Sr3SiO5 (#130), Sb_Si defect, 1 out of 4 | LC-ωPBE | calculated electronic gap between occupied and empty levels 7.170 eV | total magnetic moment per cell 1 Bohr magnetons | largest atomic spin magnetic moment 0.219 Bohr magnetons